Within PET-OMAD-S (machine-learned potential), rhombohedral ordered HgS₀.₆Te₀.₄ (R3m) is found to have a wavenumber of the lowest-lying optical phonon at the Brillouin zone centre (negative if imaginary) of 14.80 cm^-1.
Within PET-OMAD-S (machine-learned potential), rhombohedral PbB₂SnO₆ (R3̄) (+2% uniaxial strain along [0001]) is found to have an elastic strain energy of 1.072 meV/atom and a uniaxial stress (tension positive) of 1.520 GPa.
orthorhombic Nb₁₁Os (Immm) (at 3 GPa) was studied in DFT (r2SCAN), where its unit-cell parameter a equals 4.615 Å, its cell parameter along the b axis equals 6.531 Å, its c equals 13.77 Å, its mass density equals 9.701 g/cm^3, its average nearest-neighbor distance ⟨dNN⟩ equals 2.789 Å and its shortest bond length from Os to its first coordination sphere equals 2.771 Å.
Within DFT-LDA, BiSb3Te6 (Cm) (remark: doubtful: it includes the strain energy of another functional's geometry) is found to have an enthalpy of formation of -0.07 eV per atom.
Within DFT (r2SCAN), ErPdBi (F-43m) (remark: doubtful) is found to have a DOS near EF (about ±0.4 eV) of 1.471 states/eV per atom and a degree of spin polarisation around EF of -92.75 %.
tetragonal SrCaWMoO₈ (I4̄) was studied in DFT (PBEsol) (remark: doubtful), where its directionally averaged hole effective mass (harmonic mean) equals 2.286 m_0.
Within DFT (PBEsol), orthorhombic RbInSe (Cmcm) is found to have an enthalpy of formation of -0.77 eV per atom.
Within MACE-MPA-0 (machine-learned potential), tetragonal V₈Ir (I4/mmm) is found to have an enthalpy of formation of -0.22 eV per atom.